Computed values

Task: estimate the rev-vdW-DF2 result for neutral Bi_{Sn} in hexagonal Hf₄SnC₂Bi in P6̄m2, hexagonal (cell size N_atoms = 32).
Answer: D(E) averaged from about 0.4 eV below to about 0.4 eV above E_F 0.420 states/eV per atom

Task: estimate the vdW-DF-cx result for tetragonal LaPdGeP(100) surface in P4/nmm, tetragonal (12.5 Å slab) (remark: doubtful: it includes the strain energy of another functional's geometry).
Answer: surface energy 1.40 J m-2

Q: What does HSE give for monoclinic Fe₃Pt₄Ni₂(100) surface in C2/m, monoclinic (7.8 Å slab)?
A: The calculated VBM–CBM gap is 0.00 eV.

Q: What does r²SCAN give for Pb_{Al} in MgCu2-type LaAl₂ (site fraction 1/32)?
A: The cell parameter a is 8.164 Å, the average nearest-neighbor distance at the 6-coordinate dopant site is 3.004 Å and the relative change in mean atomic volume is 1.153 %.

Task: estimate the r²SCAN result for a neutral F interstitial in Mg3CdZn2Se6 in Cm (36-atom cell).
Answer: largest host-atom relaxation distance 0.449 Å

Q: What does GGA-PBEsol give for Cs2Ca2PAs in P4mm?
A: The B_0 is 23 GPa.

Q: What does GGA-PBEsol give for Rh substituting for Co in Nb3Co in Pm-3n (1 in 8)?
A: The D(E) averaged from about 0.4 eV below to about 0.4 eV above E_F is 1.034 states/eV per atom.

Task: estimate the HSE result for monoclinic Mg₂Cd₂TeSe₃ in C2, monoclinic.
Answer: calculated VBM–CBM gap 2.34 eV

Task: estimate the HSE result for monoclinic Al₈P₅Bi₂As in Pm, monoclinic.
Answer: mean separation ⟨d⟩ between arsenic and its 4 closest neighbors 2.474 Å and mean separation ⟨d⟩ between bismuth and its 4 closest neighbors 2.650 Å

Q: What does DD-PBE0 give for monoclinic Hg₂Mo₂O₇ in P2/c, monoclinic?
A: The calculated widest gap in the density of states around E_F is 3.470 eV and the calculated HOMO-LUMO gap is 3.470 eV.

Q: What does N12-SX give for orthorhombic Ca₂MgSbBi(010) surface in Cmc2₁, orthorhombic (8.7 Å slab) (remark: doubtful: it includes the strain energy of another functional's geometry)?
A: The surface energy is 0.56 J m-2.

Task: estimate the r2SCAN+rVV10 result for a two-dimensional structure of tetragonal Cu₂MoSe₄ in I4̄2m, tetragonal (2-layer).
Answer: cleavage energy E_cl 0.36 J m-2

Q: What does r²SCAN give for monoclinic Mg₂Zn₂Se₃Te(010) surface in Cm, monoclinic (10.4 Å slab)?
A: The calculated min. direct gap is 2.714 eV.

Q: What does LDA give for monoclinic SnPtS₂Se₂ in C2/m, monoclinic?
A: The average electron effective mass is 0.69 m_0.

Q: What does HSE give for orthorhombic CuGa₂AsSe₂ in Cmc2₁, orthorhombic?
A: The ΔH_f is -0.47 eV per atom.

Q: What does r²SCAN give for rhombohedral ScZnGaO₄ in R3m, rhombohedral?
A: The calculated widest gap in the density of states around E_F is 2.885 eV and the calculated HOMO-LUMO gap is 2.885 eV.

Q: What does PET-OMat-S (machine-learned potential) give for InAlPSb in Cc?
A: The ΔH_f is -0.25 eV per atom.

Q: What does GGA-PBEsol give for neutral V_{Si} (site 2 of 2) in keatite (SiO₂) (cell size N_atoms = 36)?
A: The net μ_spin per cell is 4 Bohr magnetons and the maximum local spin moment is 0.797 Bohr magnetons.

Q: What does r2SCAN+SOC give for tetragonal SrCa₂Au₃(101) surface in P4/mmm, tetragonal (10.3 Å slab)?
A: The D(E) averaged from about 0.2 eV below to about 0.2 eV above E_F is 0.574 states/eV per atom.

Task: estimate the HSE result for Cu substituting for Ni (11-fold site) in Ni6HfGe4 in P-6m2 (1 in 18).
Answer: D(E) averaged from about 0.4 eV below to about 0.4 eV above E_F 0.343 states/eV per atom

Q: What does LDA give for neutral Bi_{Te} (site 2 of 2) in monoclinic Ag₅BiTe₆ in C2/m, monoclinic (vs. pure elements, 36 atoms/cell) (remark: doubtful: it includes the strain energy of another functional's geometry)?
A: The ΔE_f is 0.36 eV.

Q: What does r2SCAN+SOC give for neutral V_{In} (site 2 of 2) in tetragonal Pd₁₂In₃Sb in P4/mmm, tetragonal (cell size N_atoms = 32)?
A: The D(E) averaged from about 0.4 eV below to about 0.4 eV above E_F is 0.694 states/eV per atom.

Task: estimate the HSE06+D3 result for a two-dimensional structure of trigonal ZrSn₂Se₆ in P3̄1m, trigonal (1 layer thick).
Answer: cleavage energy E_cl 0.21 J m-2

Q: What does evGW0@PBEsol give for monoclinic ordered Sn₀.₅Si₂.₅N₄ in Pm, monoclinic?
A: The calculated widest gap in the density of states around E_F is 4.967 eV and the calculated HOMO-LUMO gap is 4.967 eV.